Calculated properties

According to r2SCAN+rVV10//rev-vdW-DF2, WOF2 adsorbed on W(110) (remark: the same calculation in rev-vdW-DF2 missed its lab check) has an adsorption energy (negative if bound) of -5.07 eV and a formation energy (against W(s), HF(g), H2O(g) and H2(g)) of -3.43 eV.

At the optB88-vdW//rev-vdW-DF2 level, H2 on Rh(111) in the presence of preadsorbed EtCp (2.5 ligands/nm²) (surface cell area 1.57 nm²) (remark: the same calculation in rev-vdW-DF2 missed its lab check on clean surfaces; an adsorbed state may be short-lived; it may split as it lands) shows an adsorption energy (negative if bound) of -0.07 eV.

According to vdW-DF2, SiMe3F adsorbed on bare TiN(100) (coverage 0.86 per nm², intact) (remark: the same calculation in r2SCAN+rVV10 missed its lab check) has an adsorption energy (negative if bound) of -0.59 eV.

According to rev-vdW-DF2, MoOCl2 on Mo(110) (remark: this method missed its lab check; some starts fell apart, so it may be short-lived) has an adsorption energy (negative if bound) of -5.08 eV and a formation energy (against Mo(s), HCl(g), H2O(g) and H2(g)) of -4.00 eV.

According to rev-vdW-DF2//r2SCAN+rVV10, W(NtBu)2(NMe2)2 adsorbed on bare α-quartz SiO2(0001), closed by siloxane bridges (0.70 intact molecules per nm²) (remark: not checked against measurements) has an adsorption energy (negative if bound) of -0.64 eV.

According to ωB97M-V//r2SCAN+rVV10, Mo(NtBu)2(NMe2)2 adsorbed on β-Si3N4(0001) with 6.0 NH2 and 6.0 NH per nm² (0.67 intact molecules per nm²) (remark: not checked against measurements) has an adsorption energy (negative if bound) of -0.87 eV.

At the ωB97M-V//r2SCAN+rVV10 level, SiH3(NiPr2)/α-Al2O3(0001) (clean surface) (0.73 intact molecules per nm²) (remark: not checked against measurements; at best metastable, as a reacted form is lower in r2SCAN+rVV10) shows an adsorption energy (negative if bound) of -2.05 eV.

According to RPBE-D3//r2SCAN+rVV10, SiH(NMe2)3 adsorbed on Si(100)-(2×1), with one H on each dimer atom (0.85 intact molecules per nm²) (remark: not checked against measurements) has an adsorption energy (negative if bound) of -0.51 eV.